Computed values

| formula | space group | functional | plasma frequency [eV] | root-mean-square Fermi velocity [×10⁵ m/s] | product of electrical resistivity ρ and carrier mean free path λ [×10⁻¹⁶ Ω m²] | minimum unscreened plasma frequency [eV] | ω$_{p}$,max [eV] | resistivity–mean free path product along the best axis [×10⁻¹⁶ Ω m²] |
|---|---|---|---|---|---|---|---|---|
| Ag1 Si1 Y1 | P2$_{1}$/m | r²SCAN | 1.10 | 3.24 | 139 | 0.76 | 1.52 | 79.5 |